Computed values

HSE06 on r2SCAN geometries predicts that a Ga atom (neighbours O at 1.86, 1.86, 1.91 and 1.92 Å; nearest metal Ga at 2.97 Å; 5.27 Å from the defect) at an O vacancy (charge +1; the missing O was bonded to 1 In and 2 Zn; nearest metals Zn at 1.7 Å, In at 2.2 Å, Zn at 2.3 Å, Zn at 3.7 Å and In at 4.0 Å) in InGaZnO4 in a low-density amorphous state at 5.24 g/cm³ (remark: a learned potential made the glass; this form is never the stable one in HSE06) has a net s spin on the atom (in its PAW sphere) of 0.001 electrons, a net p spin on the atom (in its PAW sphere) of 0.001 electrons and a net d spin on the atom (in its PAW sphere) of 0.001 electrons.

LAK on r2SCAN geometries predicts that an O atom (neighbours Ga at 1.83 Å (which has 4 O), Ga at 1.90 Å (5 O), Ga at 1.98 Å (6 O); 2.98 Å from the defect) at an O vacancy holding two H (charge +1; as H2; the missing O was bonded to 3 Ga; nearest metals Ga at 2.2 Å, Ga at 2.2 Å, Ga at 2.5 Å, In at 3.5 Å and Ga at 3.7 Å) in amorphous ternary oxide containing indium and gallium in a mole ratio of 1 to 5 (remark: a learned potential made the glass; it may ionize in a larger cell; this form is never the stable one in HSE06) has a net s spin on the atom (in its PAW sphere) of 0.005 electrons and a net p spin on the atom (in its PAW sphere) of 0.031 electrons.